formula & system & method & remark & ΔE of ligand uptake [eV] \\
\hline
GaF₃(01-12) surface at its five-coordinated site & reaction Ga* + F* + Htfac(g) → Ga(tfac)* + HF(g) (tfac = trifluoroacetylacetonate) at a top Ga atom (originally bonded to 5 F), 2.01 nm² surface cell & r2SCAN+rVV10 & not checked against measurements & -1.23 \\
ScF₃(100) surface at its five-coordinated site & reaction Sc(tfac)* + F* + Htfac(g) → Sc(tfac)2* + HF(g) (tfac = trifluoroacetylacetonate) at a top Sc atom (originally bonded to 5 F), 1.62 nm² surface cell & HSE06-D3(BJ)//r2SCAN+rVV10 & not checked against measurements; a state may be metastable; includes a rearrangement of the surface & 0.68 \\
(100)-oriented β-ZrF₄ surface & reaction Zr* + F* + Hacnac(g) → Zr(acnac)* + HF(g) (acnac = 4-iminopent-2-en-2-olate) at a top Zr atom (originally bonded to 6 F), 1.54 nm² surface cell & HSE06-D3(BJ)//r2SCAN+rVV10 & not checked against measurements & -1.03 \\
(001) SnF₄ & reaction Sn* + F* + H2O(g) → Sn(OH)* + HF(g) at a top Sn atom (originally bonded to 6 F), 1.65 nm² surface cell & ωB97M-V//r2SCAN+rVV10 & not checked against measurements & 0.00 \\
fluorinated β-Ga2O3(010), with 11.6 F per nm² & reaction Ga(CF3COO)2* + F* + CF3COOH(g) → Ga(CF3COO)3* + HF(g) at a top Ga atom (originally bonded to 3 F and 2 O), 1.37 nm² cell & rev-vdW-DF2//r2SCAN+rVV10 & not checked against measurements; a state may be metastable; the surface is metastable, as it has a lower form & 0.40 \\
amorphous HfOF2 & reaction Hf(C2H5)2* + F* + C2H6(g) → Hf(C2H5)3* + HF(g) at a top Hf atom (originally bonded to 6 F), 1.39 nm² cell & rev-vdW-DF2//r2SCAN+rVV10 & not checked against measurements; one site of one small amorphous model & 2.72 \\
(010) surface of YF₃ with one extra YF₃ unit & reaction Y(acac)* + F* + Hacac(g) → Y(acac)2* + HF(g) at the added Y atom (originally bonded to 6 F), 1.66 nm² surface cell & rev-vdW-DF2//r2SCAN+rVV10 & not checked against measurements & 0.19 \\
6-fold site of α-AlF₃(01-12) & reaction Al* + F* + CF3COOH(g) → Al(CF3COO)* + HF(g) at a top Al atom (originally bonded to 6 F), 1.92 nm² surface cell & HSE06-D3(BJ)//r2SCAN+rVV10 & not checked against measurements & -1.00 \\